DFT results

Task: estimate the DFT-PBEsol result for Ba2BiInS5 (Cmc2_1, No. 36).
Answer: lowest optical phonon at the zone centre (negative if imaginary) 39.55 cm⁻¹

Task: estimate the DFT-HSE06 result for ordered Ag2AuTa0.5Nb0.5S4 (P-4m2, No. 115) (-1% biaxial strain in the (001) plane).
Answer: lowest optical phonon at the zone centre (negative if imaginary) 19.79 cm⁻¹

Task: estimate the DFT-PBEsol result for CaCu2SiS4 (I-42m, No. 121) (on the lattice of SrCu2SiS4).
Answer: lowest optical phonon at the zone centre (negative if imaginary) 59.08 cm⁻¹, mean electronic relative permittivity 7.470 and long-wavelength refractive index (mean over directions) 2.733

Task: estimate the DFT-HSE06 result for PbO2 (Pnnm, No. 58) (at 4.5 GPa) (remark: doubtful).
Answer: lowest optical phonon at the zone centre (negative if imaginary) 44.72 cm⁻¹